According to WC, the (001) surface of PuSb in Fm-3m (9.2 Å film) has a net magnetic moment of 2.52 μB per atom.

At the DFT-HSE06 level, Au6HfMg5 in P-1 shows a density of states within about 0.4 eV of the Fermi level of 0.309 states/eV per atom.

At the DFT (LDA) level, a Ge dopant on an Al site (GeAl) (next to 9 Al and 3 Cr) in Al8Cr5 in R3m (1 out of 16) shows a density of states within about 0.4 eV of the Fermi level of 0.971 states/eV per atom, a spin polarisation near the Fermi level of -3.25 %, a net spin moment of the cell of 6.225 μB and a largest spin moment on one atom of 1.213 μB.

At the DFT-PBEsol level, a neutral Sb vacancy in Nb3Sb in Pm-3n (32-atom cell, Sb-rich) shows a formation energy of 5.64 eV.

According to DFT (LDA), an Au dopant on a Ni site (AuNi) (12-fold site) in Cu6Ni6La in C2/m (1 out of 12) (remark: doubtful: it includes the strain energy of another functional's geometry) has a substitution energy of -0.17 eV.

According to DFT-PBEsol, the neutral Ca self-interstitial (Ca_i) in TlCa3N in Pm-3m (40-atom host supercell, chemical potentials taken from the elemental phases) (remark: doubtful) has a formation energy of 2.02 eV.

According to r²SCAN+SOC, the AlRu3Sc2(100) surface in Cmmm (6.5 Å thick) has a work function of 4.35 eV.

According to SevenNet-l3i5 (machine-learned potential), Sn4Au3 in C2/m has an elastic constant C44 of 6.92 GPa, a Poisson's ratio (Hill average) of 0.448, a longitudinal speed of sound in a polycrystal of 2.685 km/s, a transverse speed of sound in a polycrystal of 0.827 km/s and an elastic Debye temperature of 96.07 K.

At the optB88-vdW level, a Ta dopant on a Nb site (TaNb) in NbScAs in P4/nmm (1 out of 8) shows a density of states within about 0.4 eV of the Fermi level of 0.663 states/eV per atom.

At the rSCAN level, rock salt GaP shows a density of states within about 0.2 eV of the Fermi level of 0.513 states/eV per atom and a mean Fermi velocity of 8.085 10⁵ m/s.

According to DFT-r2SCAN, the (10-10) surface of Y4PdZn2Al in R-3m (4.3 Å film) has a density of states within about 0.2 eV of the Fermi level of 1.118 states/eV per atom.

According to DFT-PBEsol, Sr2CaAg3 in P-3m1 has an elastic constant C33 of 61.14 GPa, an elastic constant C44 of 15.67 GPa, a Poisson's ratio (Hill average) of 0.295, a longitudinal speed of sound in a polycrystal of 3.240 km/s, a transverse speed of sound in a polycrystal of 1.746 km/s and an elastic Debye temperature of 193.6 K.